rev-vdW-DF2 run on MoCp2Cl2 adsorbed on Mo(110) precovered with 9.1 O per nm², 1.75 nm² cell finished: minimum adsorbate–surface Cl–Mo distance = 2.57 Å, longest intra-adsorbate Mo-C bond length = 2.39 Å, longest C-C bond length in the adsorbate = 1.44 Å, longest intra-adsorbate Mo-Cl bond length = 2.61 Å